Formula & Case & Functional & Remark & log₁₀ of the upper-bound high-pressure-limit rate coefficient in s⁻¹ at 200 °C & log₁₀ of the upper-bound high-pressure-limit rate coefficient in s⁻¹ at 300 °C & log₁₀ of the upper-bound high-pressure-limit rate coefficient in s⁻¹ at 400 °C \\
\hline
gas-phase reaction MgI → Mg + I & - & a collision-limit estimate on ωB97M(2)//PBE0-D3(BJ) & not checked against measurements & -6.5 & -2.9 & -0.4 \\
the gas-phase reaction Sn(allyl)Me3 → SnMe3 + allyl & - & a collision-limit estimate on r2SCAN-D4//PBE0-D3(BJ) & not checked against measurements & -3.3 & 0.5 & 3.2 \\
gas-phase reaction GeMe3(SiCl3) → GeMe3 + SiCl3 & - & a collision-limit estimate on r2SCAN-D4//PBE0-D3(BJ) & not checked against measurements & -13.7 & -7.9 & -3.8 \\
gas-phase reaction AlMe2Cl → AlMe2 + Cl & - & a collision-limit estimate on ωB97M-V//PBE0-D3(BJ) & not checked against measurements & -41.1 & -31.0 & -24.0 \\
the gas-phase reaction SiI(OMe)3 → Si(OMe)3 + I & - & a collision-limit estimate on ωB97M(2)//PBE0-D3(BJ) & not checked against measurements & -21.5 & -14.8 & -10.1 \\
gas-phase reaction TaI → Ta + I & - & a collision-limit estimate on r2SCAN-D4//PBE0-D3(BJ) & not checked against measurements; spin-orbit coupling is treated only roughly; a ground state's spin is unsure & -17.3 & -11.8 & -7.9 \\
gas-phase reaction LaCp2(OtBu) → LaCp2 + OtBu & - & a collision-limit estimate on r2SCAN-D4//PBE0-D3(BJ) & not checked against measurements & -32.6 & -23.8 & -17.6 \\
the gas-phase reaction SeMe(SH) → SeMe + SH & - & a collision-limit estimate on ωB97M(2)//PBE0-D3(BJ) & not checked against measurements & -9.6 & -5.0 & -1.8 \\
gas-phase reaction [Cd(OEt)2]2 → 2 Cd(OEt)2 & - & a collision-limit estimate on CCSD(T)//PBE0-D3(BJ) & not checked against measurements & 0.8 & 4.0 & 6.2 \\
gas-phase reaction SnCl3(NMe2) → SnCl3 + NMe2 & - & a collision-limit estimate on r2SCAN-D4//PBE0-D3(BJ) & not checked against measurements & -4.0 & 0.1 & 2.9 \\
gas-phase reaction MgCpH → MgCp + H & - & a collision-limit estimate on PBE0-D3(BJ) & not checked against measurements & -14.6 & -9.2 & -5.5 \\
the gas-phase reaction AlMe2Br → AlMe2 + Br & - & a collision-limit estimate on ωB97M-V//PBE0-D3(BJ) & not checked against measurements & -32.6 & -24.1 & -18.1 \\
gas-phase reaction Sn(tBu)Cl3 → SnCl3 + tBu & - & a collision-limit estimate on PBE0-D3(BJ) & not checked against measurements & -6.0 & -1.4 & 1.8 \\
the gas-phase reaction Pt(CO)3(py) → Pt(CO)2(py) + CO & py: pyridine & a collision-limit estimate on ωB97M(2)//PBE0-D3(BJ) & not checked against measurements & 10.7 & 11.9 & 12.8 \\
the gas-phase reaction SbMe2F → SbMe2 + F & - & a collision-limit estimate on r2SCAN-D4//PBE0-D3(BJ) & not checked against measurements & -33.6 & -24.8 & -18.6 \\
gas-phase reaction Zr(MeCp)(OH)3 → Zr(MeCp)(OH)2 + OH & - & a collision-limit estimate on ωB97M(2)//PBE0-D3(BJ) & not checked against measurements & -36.3 & -26.9 & -20.3 \\